DFT results

a-SiO$_{2}$ terminated by OH at an areal density of 4.1 nm⁻², band of the skeletal bend at CH bonded to two C and Hf (mixed with the skeletal bend at Hf bonded to five C, N and two O; bend of CH bonded to two C and Hf; 2 modes per cell) at the reacting site before the step O-H* + (O)2Hf(C5H5)(NMe2)* → (O)3Hf(C5H5)* + HNMe2 (earlier: HfCp(NMe2)3 binds at O-H and loses NMe2 as HNMe2, then the grafted group loses NMe2 as HNMe2 to another O-H), 1.5 nm² surface cell; r2SCAN+rVV10 (remark: such values missed their lab check in r2SCAN+rVV10; one small patch, and a learned potential made the glass); harmonic wavenumber (intensity-weighted mean) 860 cm-1
($\bar{1}$11)-oriented monoclinic HfO$_{2}$ with a bare surface, band of the symmetric Si-C stretch of CH3 bonded to Si (one mode per cell) at the reacting site after the step SiMe2(NMe2)2 → SiMe2(NMe2)* + NMe2*, 1.3 nm² surface cell; DFT-PBEsol (remark: such values missed their lab check in r2SCAN+rVV10; the product may have lower forms); harmonic wavenumber 677 cm-1
β-Si$_{3}$N$_{4}$(0001) with NH$_{2}$ and NH coverages of 6.0 and 6.0 nm⁻², band of the C-H stretch of CH2 bonded to C and N (mixed with the symmetric C-H stretch of CH3 bonded to N; the lower in wavenumber of 2 such; 2 modes per cell) at the reacting site before the step N-Hf(NH2)(NEtMe)2* + NH3 → N-Hf(NH2)2(NEtMe)* + HNEtMe (earlier: Hf(NEtMe)4 binds at N-H and loses NEtMe as HNEtMe, then NH3 replaces the grafted group's NEtMe with NH2, releasing HNEtMe), 1.5 nm² surface cell; rev-vdW-DF2 (remark: such values missed their lab check in r2SCAN+rVV10); harmonic wavenumber (intensity-weighted mean) 2823 cm-1
Si(100)-(2×1) with 0.5 ML OH and 0.5 ML H (one of each on every dimer, OH all on one side of the row), band of the bend of SiH bonded to three Si (2 modes per cell) at the reacting site before the step O-H* + O-HfCl3* → (O)2HfCl2* + HCl (earlier: HfCl4 binds at O-H and loses Cl as HCl), 1.2 nm² surface cell; DFT-PBEsol; harmonic wavenumber (intensity-weighted mean) 573 cm-1